DFT results

Crystal	Space group	System	Functional	Remark	Result
the reaction SiH2SiH2* → 2 SiH2* on Si-terminated CoSi2(111)	-	-	r2SCAN+rVV10//rev-vdW-DF2	not checked against measurements; a bond is so stretched that an adsorbate may be little more than its pieces	reaction energy (each species adsorbed separately) -0.10 eV
the gas-phase dissociation HfF2Cl2 → HfF2Cl + Cl	-	-	r2SCAN-D4//ωB97X-D3(BJ)	not checked against measurements	bond dissociation energy at 0 K 5.29 eV
glassy InGaZnO4	-	O vacancy (charge +1; the missing O was bonded to 1 In, 1 Ga and 1 Zn; nearest metals Ga at 1.9 Å, Zn at 2.3 Å, In at 2.5 Å, Zn at 3.2 Å and In at 3.4 Å)	HSE06 on r2SCAN geometries	not checked against measurements; a learned potential made the glass; it may ionize in a larger cell; this form is never the stable one in HSE06	standard deviation of the whole ESR pattern from In, Ga and H hyperfine splittings 88.6 mT; standard deviation of the whole ESR pattern from In, Ga and H hyperfine splittings (without the nucleus that adds most) 44.2 mT; participation ratio of the spin (as a share of a cell of about 170 atoms) 0.037
Cu2O(100) with bridging OH at an areal density of 5.6/nm², standing in for copper's native oxide	-	reaction Hf(NMe2)4 → Hf(NMe2)3* + NMe2* (Hf(NMe2)4 = tetrakis(dimethylamido)hafnium) at a full inhibitor layer of bis(dimethylamino)dimethylsilane (bound by SiMe2(NMe2)2 + H* → SiC4H12N* + C2H7N; 1.4 per nm²), less one molecule per cell,, 1.43 nm² cell, gas at 10 Pa	transition-state theory on rev-vdW-DF2//r2SCAN+rVV10	not checked against measurements; from a constrained structure, not a true saddle; in the adsorbed product the ligand only bridges to the surface; the product can fall back, so it assumes a further step that takes 1 s; with estimated vibrations	log10 of the net rate per site in s⁻¹, ignoring competing reactions (150 °C) -6.7; log10 of the net rate per site in s⁻¹, ignoring competing reactions (250 °C) -8.9; log10 of the net rate per site in s⁻¹, ignoring competing reactions (350 °C) -10.4
gaseous TiCl2(NEtMe)⁻	-	triplet, anion of: dichloro(ethylmethylamido)titanium	r2SCAN-D4//ωB97X-D3(BJ)	the singlet is spin-contaminated, so the true gap may differ much	electronic energy of the singlet relative to the triplet 0.24 eV
the gas-phase abstraction Ru(EtCp)2 + CH3 → Ru(cyclo[C(CH2CH2)CHCHCHCH])(EtCp) + CH4	-	-	PBE0-D3(BJ)//ωB97X-D3(BJ)	the same calculation in ωB97M-V missed its lab check on activation energies	activation enthalpy at 298 K (from separated reactants, doublet path) 39.7 kJ/mol
NH2- and NH-covered beta-phase Si3N4(0001) (6.0 and 6.0 per nm², respectively)	-	adsorbed product of the step N-SiCl3* + NH3 → N-SiCl2(NH2)* + HCl (earlier: SiCl4 binds at N-H and loses Cl as HCl), coverage 0.67 per nm²	r2SCAN on r2SCAN+rVV10 geometries	the product may have lower forms	shift of the vacuum level by the adsorbate (relative to the adsorbate-free surface) 0.65 eV
Ba3Ge5	#63	r2SCAN structure, axes b < a < c	r²SCAN	-	mean Fermi velocity 3.63 ×10⁵ m/s
freestanding Hf0.5Zr0.5O2 membrane with (010) faces and 4 cation layers, derived from the polar oIII polymorph (Pca2_1)	-	polar axis c, Hf and Zr in alternate planes, in-plane lattice relaxed, with areas as cut, bare	HSE06 on r2SCAN+rVV10 geometries	not checked against measurements; the k-mesh can miss a band edge	electron affinity (from the bulk band edge, mean of both faces) 2.93 eV
single Au adatom on uncoated AlN(10-10)	-	-	transition-state theory on HSE06//r2SCAN+rVV10 with r2SCAN+rVV10's prefactor	the same calculation in r2SCAN+rVV10 missed its lab check on barriers	rate per path of hopping in the easiest direction (25 °C) 32 s⁻¹; rate per path of hopping in the easiest direction (100 °C) 5400 s⁻¹; rate per path of hopping in the easiest direction (250 °C) 1.9e+06 s⁻¹; rate per path of hopping in the easiest direction (400 °C) 4.8e+07 s⁻¹
the reaction SiH2I2* → SiH2I* + I* on Si-terminated C49-TiSi2(021) (axes a < c < b)	-	-	harmonic transition-state theory on r2SCAN+rVV10//rev-vdW-DF2	the same calculation in rev-vdW-DF2 missed its lab check on barriers; it probably has a faster way to split; the saddle is mainly another motion than the bond's breaking; further bonds break past the saddle	log10 of the forward rate constant in s⁻¹ (200 °C) 11.9; log10 of the forward rate constant in s⁻¹ (300 °C) 11.9; log10 of the forward rate constant in s⁻¹ (400 °C) 11.9; log10 of the backward rate constant in s⁻¹ (300 °C, per site at unit coverages) -2.9; log10 of the reaction probability per collision from the gas (300 °C) -1.0
w-InN	-	H interstitial (H_i), charge +1, no free-carrier scattering, 1e20 defects/cm³, averaged over directions	HSE06 (partly with r2SCAN force constants) + T-matrix and Boltzmann transport	the same calculation in r2SCAN missed its lab check on dopants that give free carriers; the defect's scattering is probably a little low; from a small supercell, whose images affect the defect strongly; rough, as an atom is too loosely held to be harmonic	lattice thermal conductivity at 200 K 97.5 W/(m K); lattice thermal conductivity at 400 K 53.5 W/(m K); lattice thermal conductivity at 600 K 37.2 W/(m K)
α-quartz SiO2(0001) with 9.7 geminal silanols per nm²	-	ordered monolayer of the aminosilane C22H49NSi (O-H* + R-SiMe2(NMe2) → O-SiMe2R* + HNMe2, R = octadecyl), 3.25 molecules per nm², 2 per cell	rev-vdW-DF2	not checked against measurements	reaction energy per molecule (from the uncoated surface and the gas, negative if favourable) -1.35 eV; reaction energy per area (from the uncoated surface and the gas, negative if favourable) -4.4 eV/nm²
N2H4* + F* -> NH2NH* + HF* on Ir (111)	-	-	r2SCAN+rVV10//rev-vdW-DF2	the same calculation in rev-vdW-DF2 missed its lab check; a lower minimum lies just before the saddle	activation barrier from the separately adsorbed reactants 0.09 eV
reaction Ru(C6H6)(chd)* → Ru(C6H6)* + chd* on Ru(0001) precovered with 10.1 H per nm²	-	1.59 nm² cell, chd: 1,3-cyclohexadiene	optB88-vdW//rev-vdW-DF2	the same calculation in rev-vdW-DF2 missed its lab check on clean surfaces' barriers; the search may have missed a lower arrangement of the layer; the clean surface's value is doubtful; only an estimate, as no saddle converged; it binds differently on the clean surface	energy of the transition state less that on the clean surface, both relative to the gas 3.93 eV
4H-SiC(0001) with a monolayer of OH (one on each top Si site)	-	Zr atom (in C8H26N4Zr; bonded to 4 N, and to 3 O of the surface) of reacted Zr(NMe2)4 (turned into C8H26N4Zr (with H2 from the slab, on O)), coverage 1.02 per nm²	r2SCAN ΔSCF on r2SCAN+rVV10 geometries	not checked against measurements; an idealized termination; other products may be lower; less sure for a transition metal in a compound	core-level Zr 3d5/2 binding-energy shift (relative to Zr bonded to 4 N in gaseous Zr(NMe2)4) 0.92 eV; initial-state part of the Zr 3d5/2 shift (relative to Zr bonded to 4 N in gaseous Zr(NMe2)4) 1.91 eV; final-state (screening) part of the Zr 3d5/2 shift (relative to Zr bonded to 4 N in gaseous Zr(NMe2)4) -0.99 eV
bare W(110)	-	ordered monolayer of the thiol C12H10S (R-SH → RS* + ½ H2, R = biphenyl-4-yl), 3.54 molecules per nm², 1 per cell	BEEF-vdW on rev-vdW-DF2 geometries	not checked against measurements	reaction energy per molecule (from the uncoated surface and the gas, negative if favourable) -2.60 eV; work function of the uncoated surface 5.05 eV
reaction CH3CH2OH(g) → 1/2 CO2(g) + 3/2 CH4(g)	-	-	r2SCAN+rVV10//rev-vdW-DF2	not checked against measurements	electronic reaction energy -0.68 eV; reaction free energy with each gas at 1 bar (200 °C) -1.36 eV; reaction free energy with each gas at 1 bar (300 °C) -1.48 eV; reaction free energy with each gas at 1 bar (400 °C) -1.60 eV
Hf0.5Zr0.5O2, polar orthorhombic Pca21 structure, O sublattice 6.25% vacant with no charge compensation	-	stress-free, one quasi-random Hf16Zr16O60 cell	r2SCAN+rVV10	-	volume per cation site 33.19 Å³; mean polar displacement of the anions from their fluorite sites 0.326 Å
one N atom replacing one O atom in amorphous In-Ga-Zn oxide (In:Ga:Zn atomic ratio 1:4:1)	-	at an O site originally bonded to Ga at 1.82 Å, Zn at 1.96 Å, In at 2.08 Å, Fermi level at the conduction band minimum, against ½N2 and ½O2	DD-PBE0	a learned potential made the glass; not checked against measurements, and a related check on crystals missed; a single hole may be bound too weakly; one site in one model	formation energy (charge 0) 4.53 eV
Σ15 (5-12)[11-2] symmetric tilt grain boundary in fcc Ag	-	-	r2SCAN + Landauer transport	this method missed its lab check	specific resistance 0.124 fΩ m²; mean electron reflection probability 9.85 %; Landauer conductance per area 0.7929 ×10¹⁵ S/m²
amorphous Ga-Zn-O with Ga:Zn = 1:1	-	O atom (bonded to 2 Ga and 2 Zn; to 2 Ga and 1 Zn without the defect; 2.87 Å from the defect) at an O vacancy holding one H (charge +1; as H on metal; the missing O was bonded to 1 Ga and 3 Zn; nearest metals Zn at 1.7 Å, Zn at 1.8 Å, Zn at 2.6 Å, Ga at 3.2 Å and Ga at 3.2 Å)	r²SCAN	not checked against measurements; a learned potential made the glass; includes a lasting rearrangement of the glass; without the cell's charged background, about 0.2 eV higher per unit of positive charge; with the core hole its sign may differ	initial-state O 1s binding-energy shift (relative to its element's mean in the defect-free film) 0.41 eV; initial-state O 1s binding-energy shift (relative to the same atom without the defect) 0.58 eV
B + S system (two neutral atoms in free space)	-	lowest electronic state found, classical scattering by the repulsive part of the potential, by centre-of-mass energy	scalar-relativistic PBE0	not checked against measurements	momentum-transfer cross section (at 100 eV) 1.87 Å²; momentum-transfer cross section (at 300 eV) 0.906 Å²; momentum-transfer cross section (at 1000 eV) 0.364 Å²; momentum-transfer cross section (at 3000 eV) 0.130 Å²
gas-phase reaction Hf(CH2SiMe3)(NMe2)3 → Hf(NMe2)3 + CH2SiMe3	-	-	a collision-limit estimate on r2SCAN-D4//PBE0-D3(BJ)	not checked against measurements	log10 of an upper bound on the high-pressure rate constant in s⁻¹ (200 °C) -14.6; log10 of an upper bound on the high-pressure rate constant in s⁻¹ (300 °C) -8.4; log10 of an upper bound on the high-pressure rate constant in s⁻¹ (400 °C) -4.1